First-principles data

Formula; Symmetry; System; Functional; Remark; Result
Mg₆SO₃Se₂; P1, No. 1; -; evGW0@r2SCAN; -; computed band gap 3.78 eV
RuPtW₂; Amm2, No. 38; -; HSE06; -; computed band gap 0.00 eV
PtRhTi; Imm2, No. 44; -; PET-OMAD-S (machine-learned potential); -; lowest optical phonon at the zone centre (negative if imaginary) 108.7 cm⁻¹
SnZrO₄; I-4m2, No. 119; +2.4% (001) biaxial strain, out-of-plane dimension fixed; TM; -; "energy relative to the unstrained cell 17.48 meV/atom; mean in-plane stress, positive in tension 8.254 GPa"
Rb₂KTeF; P4/mmm, No. 123; -; r2SCAN; without LO-TO splitting; highest zone-center phonon frequency 206 cm-1
ordered InP₀.₇₅Sb₀.₂₅; I-42m, No. 121; -; PBEsol; -; "shear modulus (Hill average) 28.53 GPa; Young's modulus (Hill average) 73.77 GPa; elastic constant C11 84.74 GPa; elastic constant C12 46.66 GPa; elastic constant C13 46.87 GPa"
Sc₂CuAuO₄; P-6m2, No. 187; at a pressure of 4 GPa; r2SCAN; -; computed band gap 2.37 eV
PtPdCr₆N₂; Fm-3m, No. 225; +6.75% [001]/[110] shear strain; r2SCAN; doubtful; "mean distance to the nearest neighbour 2.049 Å; shortest distance from Pt to its first shell of neighbours 2.628 Å; longest distance from Pt to its first shell of neighbours 2.756 Å"
In₂ZnGeN₄; I-42m, No. 121; -; LDA; -; lowest optical phonon at the zone centre (negative if imaginary) 135.8 cm⁻¹
ZrMoSe2Te2; P3m1; -; r2SCAN+rVV10; without LO-TO splitting; highest zone-center phonon frequency 270 cm-1
YGaAl2N4; Pmm2; +3.6% uniaxial strain along [010]; optPBE-vdW; without LO-TO splitting; highest zone-center phonon frequency 685 cm-1
ScCd3AlO6; R3m; on the lattice of ScZn3AlO6; evGW0@PBEsol; -; computed smallest direct gap 2.486 eV
In2Ga3P2As3; Imm2; -; PET-MAD-S 1.6 (machine-learned potential); -; lowest optical phonon at the zone centre (negative if imaginary) 51.19 cm⁻¹
AlPd₅Ge; P4/mmm, No. 123; keeping the Pd₅SnGe lattice; vdW-DF3-opt2; -; density of states within about 0.2 eV of the Fermi level 0.353 states/eV per atom
Sr4SnPbO8; C2/m; -; LDA; doubtful: it includes the strain energy of another functional's geometry; formation energy -2.60 eV/atom
InGeS₃; P-31m, No. 162; -; rVV10; -; "hole mass (harmonic mean over directions) 1.113 m_e; shear modulus (Hill average) 16.99 GPa; Young's modulus (Hill average) 43.80 GPa; elastic constant C11 105.2 GPa; elastic constant C12 34.79 GPa"